First-principles data

formula  space group  case  method  γ_surf [J/m2]
Ge7Ni18Si2(10-11) slab  R3m  spin polarisation off  r²SCAN  1.57